At the DFT-LDA level, the (11-20) surface of hexagonal TiCu (P-6m2, hexagonal) (4.0 Å thick film) shows a work function of 3.52 eV.
At the PET-OMAD-S (machine-learned potential) level, CaInAs (R3m) shows a volume per atom of 26.6 A^3/atom.
At the HSE06 hybrid DFT level, rhombohedral Li2TaNbO6 (R3, rhombohedral) shows a theoretical electronic band gap of 4.81 eV.
According to rev-vdW-DF2, a sheet of FePS3 (C2/m) (2 layers) has a mean nearest-neighbour distance of 2.130 Å, a geometric thickness (center to center of the outermost atoms) of 9.432 Å and an average spacing between neighboring layers of 6.301 Å.
At the DFT (PBE) level, the (0 0 1) surface of monoclinic NaBiO2 (C2/c, monoclinic) (4.8 Å thick film) shows an electron affinity of 2.37 eV.
At the r2SCAN meta-GGA level, the (0 1 0) surface of orthorhombic WRuO4 (Cmmm, orthorhombic) (10.2 Å thick film) (remark: doubtful: it includes the strain energy of another functional's geometry) shows a γ_surf of 1.21 J m-2.
According to MACE-MPA-0 (machine-learned potential), the (1 0 1) surface of beta-copper tetraiodomercurate (I-42m, tetragonal) (5.4 Å thick film) has a γ_surf of 0.06 J m-2.
At the PBE+D3(BJ) level, a 2D slab of tetragonal InP (indium monophosphide) (P4/nmm, tetragonal) (1L nanosheet) (remark: doubtful) shows an electronic DOS g(E_F) of 0.138 states/eV per atom.
At the DFT (PBEsol) level, the (10-10) surface of trigonal TiCrAlC (P-3m1, trigonal) (12.8 Å thick film) (remark: doubtful) shows a density of electronic states g(E) within roughly 0.2 eV on either side of the Fermi level of 0.824 states/eV per atom.
According to DFT (PBEsol), trigonal W2MoO9 (P-3m1, trigonal) has a volume per atom of 13.7 A^3/atom.
At the DFT (PBE) level, O substituting for N (site 3 of 3) in Ta2Nb3N5 (P-6m2) (20% O) shows a density of electronic states g(E) within roughly 0.4 eV on either side of the Fermi level of 0.280 states/eV per atom.
At the RPBE level, Sc incorporated on the Zr sublattice (ScZr) in cubic ZrW2 (Fd-3m, cubic) (with 25% scandium) shows a density of electronic states g(E) within roughly 0.4 eV on either side of the Fermi level of 0.595 states/eV per atom.
According to MACE-MPA-0 (machine-learned potential), a neutral W-on-Te antisite (next to 3 Mo) in WMoSe3Te (P3m1) (36-atom cell, from the pure elements) (remark: doubtful: it includes the strain energy of another functional's geometry) has a defect formation energy of 3.55 eV.
According to PET-MAD-S 1.6 (machine-learned potential), a neutral Mg-on-Ag antisite (MgAg) in cubic Mg2AgZn (Fm-3m, cubic) (32-site supercell, all Δμ = 0 relative to the elemental phases) has a defect formation energy of 0.61 eV.
According to GLLB-SC, Ga8TeSSe6 (Cm) has an electron effective mass m* of 0.17 m0.
At the DFT (PBE) level, the (10-10) surface of Nb2AlC MAX phase (P6_3/mmc, hexagonal) (5.4 Å thick film) shows a mean nearest-neighbour distance of 2.293 Å, an extent of the slab's atomic coordinates along the surface normal of 5.780 Å and a min. internuclear distance of 2.146 Å.
According to rigid-ion Morse (force field), the (1 1 0) surface of tetragonal SnSiO4 (I4_1/amd, tetragonal) (11.6 Å thick film) has a γ_surf of 2.13 J m-2.
According to DFT (PBEsol), a thin (10-10)-oriented layer of MnSb (manganese monoantimonide) (thickness of about 10 Å, with substitution of the outermost Sb by Bi) has a net magnetization of 1.54 μB per atom.
According to DFT (PBE), Sb incorporated on the W sublattice (SbW) in a sheet of WTe2 (tungsten(IV) telluride) (1 in every 12 substituted) has a work function of 4.39 eV.
According to DFT (PBEsol), a neutral H interstitial in Ba3Zr2O7 (I4/mmm) (24-atom cell) has a largest displacement magnitude among host-lattice atoms of 0.225 Å.
At the PBE+D3(BJ) level, Hf4ZrS10 (C2/m) (remark: doubtful) shows an electron effective mass m* of 0.58 m0.
According to DFT (PBEsol), the (1 1 0) surface of tetragonal Li2ClBr (P4/mmm, tetragonal) (5.3 Å thick film) (remark: doubtful: it includes the strain energy of another functional's geometry) has a γ_surf of 0.20 J m-2.
At the HSEsol level, N incorporated on the O sublattice (NO) (next to 3 Sn) in hexagonal Zn2Sn3O8 (P6_3mc, hexagonal) (1 in every 16 substituted) shows a theoretical largest eigenvalue gap in the neighborhood of the Fermi level of 2.060 eV, a theoretical electronic gap between occupied and empty levels of 2.060 eV, a total spin magnetic moment of the cell of 1 μB and a maximum spin magnetic moment on a single atom of 0.565 μB.
At the vdW-DF-C09 level, the (11-20) surface of hexagonal LaY (P-6m2, hexagonal) (5.3 Å thick film) shows a theoretical electronic band gap of 0.00 eV. Measurements on bulk LaY (phase not stated) find a band gap of 0 eV (a metal, no gap).